Within r2SCAN, Rh$_{2}$AuZn$_{3}$ (#65) is found to have a L* value of 79, a CIELAB red-green coordinate a* of 0.00, a color parameter b* of 3 and a CIE 1976 a,b chroma of 3.